## a-ZrO2 on a-SiO2, model's 21 Zr atoms bonded to six O in the amorphous ZrO2 in a stack
PBEsol on HSE06 geometries results
remark: atoms' shifts narrowly missed their lab check; one small model of the interface
mean initial-state ΔBE(Zr 3d) relative to the a-ZrO2 interior average: -0.03 eV
lowest initial-state shift ΔEB of the Zr 3d level relative to its mean in the interior of the amorphous ZrO2: -0.42 eV
highest initial-state Zr 3d CLS from the average line in the interior of the amorphous ZrO2: 0.59 eV